First-principles data

Task: estimate the r2SCAN result for tetragonal BaAu2GaGe (P4/nmm, No. 129).
Answer: Ga quadrupolar coupling constant CQ (absolute value) 7.47 MHz, position of the highest-frequency peak in the gallium NQR spectrum 3.74 MHz, electric field gradient Vzz at Ge 3.31 ×10²¹ V/m², asymmetry parameter η of the Ge EFG tensor 0.00, Ge quadrupolar coupling constant CQ (absolute value) 15.7 MHz and position of the highest-frequency peak in the germanium NQR spectrum 2.62 MHz

Task: estimate the r2SCAN result for rhombohedral MgIn6Ga8 (R-3, No. 148).
Answer: In quadrupolar coupling constant CQ (absolute value) 64.6 MHz and position of the highest-frequency peak in the indium NQR spectrum 10.0 MHz

Q: What does r2SCAN give for orthorhombic Hf2ZrCoIr2Al3 (Amm2, No. 38)?
A: The Zr quadrupolar coupling constant CQ (absolute value) is 24.4 MHz, the position of the highest-frequency peak in the zirconium NQR spectrum is 7.30 MHz, the electric field gradient Vzz at Co is 11.3 ×10²¹ V/m², the asymmetry parameter η of the Co EFG tensor is 0.06, the Co quadrupolar coupling constant CQ (absolute value) is 114 MHz and the position of the highest-frequency peak in the cobalt NQR spectrum is 24.5 MHz.

Q: What does r2SCAN+rVV10 give for monoclinic K2Mg2SeS2 (C2/m, No. 12)?
A: The S quadrupolar coupling constant CQ (absolute value) is 2.77 MHz and the position of the highest-frequency peak in the sulfur NQR spectrum is 1.53 MHz.